We ran DFT (PBEsol) on a neutral Zn vacancy (5-fold site) in Sr2Pd4Zn3In (P-4m2) (30-atom cell) and found that its DOS within ~0.4 eV of EF is 0.380 states/eV per atom.

When the (100) surface of LaRuSn3 (I4mm) (4.7 Å film) is calculated with HSE06 hybrid DFT (remark: doubtful: it includes the strain energy of another functional's geometry), the surface energy γ is 0.98 J m⁻².